Computed values

* gaseous ClNO, name: nitrosyl chloride: G0W0@ωB97X-D3(BJ)//ωB97X-D3(BJ) binding energy of occupied level 1, counted from the highest, with levels of like energy grouped 11.3 eV, binding energy of occupied level 2, counted from the highest, with levels of like energy grouped 11.9 eV, binding energy of occupied level 3, counted from the highest, with levels of like energy grouped 18.3 eV, binding energy of occupied level 4, counted from the highest, with levels of like energy grouped 18.8 eV
* B substituting for Si at the coincidence interface of Si-terminated CoSi2(111) with bcc Ta(110), substituting on the most open Si site, one solute atom per 1.22 nm², matched at 5:8 surface cells, rotated by 24.7°, Ta strained by 0.5% and -1.5%: r2SCAN meta-GGA (remark: not checked against measurements; an idealized interface, with no sites tried inside the Ta) energy of the segregated solute minus that of the solute on a substitutional site in bulk CoSi₂ -1.45 eV
* hydrogen at an interstitial site near the junction of orthorhombic-phase Hf₀.₅Zr₀.₅O₂(100) and amorphous SiO₂, 6.2 Å on the Hf₀.₅Zr₀.₅O₂ (orthorhombic) side of interface 2, bonded to 1 oxygen at charge +1 but to 1 hafnium and 1 zirconium at charge -1: r2SCAN meta-GGA (remark: one site in one model; a metastable level in HSE06; the H stays a proton, with its electrons on the stack's own atoms; the same calculation in HSE06 missed its lab check) defect charge transition energy (0/-1) above the valence band edge of orthorhombic Hf₀.₅Zr₀.₅O₂ 1.71 eV
* indium(III) phosphide, Ag on the In site, N↑ − N↓ equivalent to 1 μB at q = -1 and 0 μB at q = -2: HSE06 hybrid DFT (1-/2-) thermodynamic transition level above the valence band edge 0.64 eV, (1-/2-) thermodynamic transition level below the conduction band edge 0.71 eV
* zinc telluride, vanadium on the Zn site: r2SCAN+rVV10 dNN(V–Te) at q = +1 2.66 angstrom, Δr(V) from the lattice site, q = +1 0.09 angstrom, dNN(V–Te) at q = 0 2.71 angstrom, Δr(V) from the lattice site, q = 0 0.12 angstrom, dNN(V–Te) at q = -1 2.69 angstrom, Δr(V) from the lattice site, q = -1 0.10 angstrom
* short-circuited W(110)/Pca2_1-Hf₀.₅Zr₀.₅O₂(001)/W(110) heterostructure, 8 cation planes thick, ordered alloy, bcc W strained to fit the film, abrupt single-domain model, polarization counted from cubic fluorite, with Pt in place of the metal of the electrode's first plane at its top interface, polarized toward the top interface, at the interface that the polarization points away from: r2SCAN+rVV10 (remark: not checked against measurements; an electrode reconstructed) number of contacts per unit area between film Hf and electrode W atoms 13.9 per nm², length of the shortest contact between hafnium in the film and tungsten in the electrode 2.97 angstrom, mean contact distance d(Hf_film–W_electrode) 3.50 angstrom
* interstitial hydrogen in amorphous indium hafnium zinc oxide (In:Hf:Zn = 3:1:2): HSE06 hybrid DFT (remark: a learned potential made the glass; not checked against measurements; some of its traps are shallow in r2SCAN, and may ionise in a larger cell) standard deviation over sites of the energy difference ΔE (hydroxyl adjacent to two trapped electrons minus hydride) at charge -1 0.31 eV
* GaMe3 adsorbed on bare α-Al2O3(1-102), undissociated, 0.82 molecules/nm²: r2SCAN+rVV10 shortest interfacial C-Al bond, adsorbate C to substrate Al 2.19 angstrom, shortest interfacial Ga-O bond, adsorbate Ga to substrate O 1.95 angstrom, largest-magnitude change in Ga-C bond length on adsorption (signed) 0.159 angstrom
* amorphous In-Ga oxide (In:Ga = 3:1), O atom (bonded to 3 In and 1 Ga at 1.93 to 2.46 Å), defect-free, quenched sample 6: r2SCAN with semicore states (remark: such values missed their lab check; a learned potential made the glass; the sign means little, as η is near 1) electric quadrupole coupling constant C_Q of the O-17 nucleus -3.00 MHz
* rhombohedral lanthanum aluminum oxide, interstitial Ag diffusion, path: the lowest for long-range travel, charge +1: DFT (PBEsol) (remark: not checked against measurements) migration barrier Em 1.29 eV
* reaction Ir(EtCp)(cod)* + O* → Ir(cyclo[C(CH2CH2)CHCHCHCH])(cod)* + OH* on Ir(100), cod: 1,5-cyclooctadiene: harmonic transition-state theory on optB88-vdW//rev-vdW-DF2 (remark: the same calculation in rev-vdW-DF2 missed its lab check on barriers; a lower path, on which other bonds change too, may exist) 200 °C forward rate constant per site at unit coverages, log10(k/s⁻¹) 2.2, 300 °C forward rate constant per site at unit coverages, log10(k/s⁻¹) 3.9, 400 °C forward rate constant per site at unit coverages, log10(k/s⁻¹) 5.2
* magnesium cluster containing 6 atoms, supported on platinum(111), most stable structure located, not reacted with the substrate: DFT (PBEsol) (remark: the same calculation in r2SCAN+rVV10 missed its lab check; a larger cell may hold a lower, longer shape) energy gain per atom on clustering of isolated adatoms (positive if clustering is favourable) -0.29 eV, E_(N−1) + E1 − EN (adsorbed clusters and isolated adatom) -0.43 eV, formation energy per atom with respect to bulk metal -1.26 eV, average binding energy per atom of the supported cluster, free-atom reference (positive = bound) 2.97 eV, binding energy relative to separate adsorbed clusters of 4 and 2 atoms (positive if bound) -0.56 eV, binding energy relative to separate adsorbed clusters of 3 and 3 atoms (positive if bound) -0.74 eV